DFT results

ZnSiO3 [Cm], neutral Si-on-Zn antisite (site 2 of 2), 30-atom cell, from the pure elements by DFT (PBE) (remark: doubtful: it includes the strain energy of another functional's geometry) → defect formation energy -1.1 eV
monoclinic WMoSe2Te2 [Pm, monoclinic], free-standing 2D crystal, 3 layers by rev-vdW-DF2 → calculated lowest direct band-gap energy E_dir 1.103 eV